First-principles data

Q: What does DFT (PBEsol) give for trigonal Li1 P2 Pd2 Sm1 (#164) (-2.4% uniaxial strain along [1-100])?
A: The average DOS within approximately ±0.2 eV of the Fermi level is 1.665 states/eV per atom, the spin polarisation near the Fermi level is 71.01 %, the largest on-site spin moment is 5.312 Bohr magnetons, the strain energy is 3.759 meV atom⁻¹ and the uniaxial stress (tension positive) is -3.122 GPa.

Q: What does DFT (PBEsol) give for Rh (Fm-3m) (+1% uniaxial strain along [110])?
A: The average DOS within approximately ±0.2 eV of the Fermi level is 1.303 states/eV per atom, the mean magnitude of the group velocity on the Fermi surface is 6.131 10⁵ m/s, the strain energy is 1.926 meV atom⁻¹ and the uniaxial stress (tension positive) is 4.405 GPa.

Q: What does mBEEF give for orthorhombic Al2 As3 In2 N1 (#25)?
A: The average DOS within approximately ±0.2 eV of the Fermi level is 0.021 states/eV per atom.

Task: estimate the DFT-LDA result for YPt2Sn (P63/mmc) (+3% uniaxial strain along [1-100]).
Answer: average DOS within approximately ±0.2 eV of the Fermi level 0.457 states/eV per atom

Task: estimate the HSE06+D3(BJ) result for monoclinic As1 Cd1 I1 (#11) (+1.5% biaxial strain in the (001) plane).
Answer: average DOS within approximately ±0.2 eV of the Fermi level 0.132 states/eV per atom

Task: estimate the revTPSS result for Pb2TiBiSe6 (R-3) (-3% biaxial strain in the (0001) plane).
Answer: average DOS within approximately ±0.2 eV of the Fermi level 0.452 states/eV per atom

Task: estimate the r2SCAN+rVV10 result for tetragonal N1 Ru2 (#141).
Answer: average DOS within approximately ±0.2 eV of the Fermi level 1.176 states/eV per atom

Task: estimate the DFT (PBEsol) result for hexagonal Au5 Pt1 (#189) (-3% uniaxial strain along [1-100]).
Answer: average DOS within approximately ±0.2 eV of the Fermi level 0.326 states/eV per atom and uniaxial stress (tension positive) -5.756 GPa

Q: What does optB88-vdW give for tetragonal Cu5 Ta3 (#123) (+2.4% biaxial strain in the (001) plane)?
A: The average DOS within approximately ±0.2 eV of the Fermi level is 0.953 states/eV per atom.

Task: estimate the MS2 result for hexagonal Ga2 La1 (#191) (+2% uniaxial strain along [1-100], other dimensions held).
Answer: average DOS within approximately ±0.2 eV of the Fermi level 0.525 states/eV per atom, mean magnitude of the group velocity on the Fermi surface 4.856 10⁵ m/s, strain energy 4.564 meV atom⁻¹ and uniaxial stress (tension positive) 3.136 GPa

Q: What does HSE03 give for orthorhombic Al3 Cu1 Ni4 (#47)?
A: The average DOS within approximately ±0.2 eV of the Fermi level is 0.437 states/eV per atom.

Task: estimate the optB88-vdW result for tetragonal Ag2 Au2 Ga1 (#127) (-2% uniaxial strain along [110]).
Answer: average DOS within approximately ±0.2 eV of the Fermi level 0.301 states/eV per atom

Q: What does r2SCAN meta-GGA give for monoclinic ordered W0.25Mo0.75N (#12) (-2% uniaxial strain along [001])?
A: The average DOS within approximately ±0.2 eV of the Fermi level is 0.427 states/eV per atom, the strain energy is 6.354 meV atom⁻¹ and the uniaxial stress (tension positive) is -9.813 GPa.

Q: What does optB88-vdW give for trigonal Co1 Ir1 La1 O6 (#149) (at 2 GPa)?
A: The average DOS within approximately ±0.2 eV of the Fermi level is 0.521 states/eV per atom, the spin polarisation near the Fermi level is 8.82 % and the largest on-site spin moment is 0.940 Bohr magnetons.

Task: estimate the r2SCAN meta-GGA result for trigonal Al3 As2 N1 (#164).
Answer: average DOS within approximately ±0.2 eV of the Fermi level 0.231 states/eV per atom

Task: estimate the SG4 result for tetragonal N5 Sr2 Zr2 (#123).
Answer: average DOS within approximately ±0.2 eV of the Fermi level 0.561 states/eV per atom, G_VRH 38.96 GPa, aggregate Young's modulus Y (VRH) 105.2 GPa, stiffness matrix element C11 189.2 GPa, stiffness matrix element C12 94.35 GPa and stiffness matrix element C13 84.87 GPa

Q: What does DFT-LDA give for orthorhombic Fe7 Ni1 (#47) (-1.5% biaxial strain in the (001) plane)?
A: The average DOS within approximately ±0.2 eV of the Fermi level is 1.187 states/eV per atom, the spin polarisation near the Fermi level is -15.63 % and the largest on-site spin moment is 2.610 Bohr magnetons.

Task: estimate the DFT (PBEsol) result for tetragonal Fe5 In1 Mn2 (#139) (remark: doubtful).
Answer: average DOS within approximately ±0.2 eV of the Fermi level 1.242 states/eV per atom and spin polarisation near the Fermi level 15.57 %

Q: What does rVV10 give for tetragonal Al1 Ta5 W4 (#123)?
A: The average DOS within approximately ±0.2 eV of the Fermi level is 0.513 states/eV per atom.

Q: What does DFT-LDA give for tetragonal Co4 Fe3 Ni1 (#115) (at 3 GPa) (remark: doubtful)?
A: The average DOS within approximately ±0.2 eV of the Fermi level is 1.639 states/eV per atom, the spin polarisation near the Fermi level is 8.30 %, the largest on-site spin moment is 1.633 Bohr magnetons, the MAE (positive for easy axis) is -0.013 meV atom⁻¹, the magnetocrystalline anisotropy energy density (positive for an easy axis) is -0.207 MJ/m³ and the m_L (most magnetic element) is 0.048 Bohr magnetons.

Q: What does SOGGA give for rhombohedral Fe3 Ni1 Ta2 (#166) (spins 120° order)?
A: The average DOS within approximately ±0.2 eV of the Fermi level is 1.571 states/eV per atom, the largest on-site spin moment is 0.671 Bohr magnetons and the ΔE vs. the FM-start solution is 95.59 meV per Fe atom.

Task: estimate the DFT (PBEsol) result for L10 FeNi (#123).
Answer: average DOS within approximately ±0.2 eV of the Fermi level 0.645 states/eV per atom, mean magnitude of the group velocity on the Fermi surface 4.547 10⁵ m/s, spin polarisation near the Fermi level -31.22 %, largest on-site spin moment 2.535 Bohr magnetons, MAE (positive for easy axis) 0.043 meV atom⁻¹ and magnetocrystalline anisotropy energy density (positive for an easy axis) 0.643 MJ/m³
As measured, Fe0.5Ni0.5 (alloy, Fm-3m) has an ordered moment of 2.54 μB (single crystal, for Fe, 300 K, disordered, neutron scattering). As measured, FeNi (L1_0, P4/mmm) has a magnetic anisotropy constant of 1.3 MJ/m³ (uniaxial Ku, partially ordered, order parameter 0.4).

Q: What does DFT (PBEsol) give for tetragonal Br5 Cs2 I1 Mo1 (#107)?
A: The average DOS within approximately ±0.2 eV of the Fermi level is 0.647 states/eV per atom, the spin polarisation near the Fermi level is 100 % and the largest on-site spin moment is 1.645 Bohr magnetons.

Q: What does HSE06 hybrid DFT give for orthorhombic As4 B2 In3 N1 (#44)?
A: The average DOS within approximately ±0.2 eV of the Fermi level is 0.109 states/eV per atom.